First-principles data

GdGa3O6 (R3), +2.4% strain along [0001], no Poisson relaxation | DFT-PBEsol | wavenumber of the lowest-lying optical phonon at the Brillouin zone centre (negative if imaginary) 122.4 cm-1
InSiS3 (P-31m), under biaxial strain of -1% in the (0001) plane | vdW-DF3-opt2 | wavenumber of the lowest-lying optical phonon at the Brillouin zone centre (negative if imaginary) 46.98 cm-1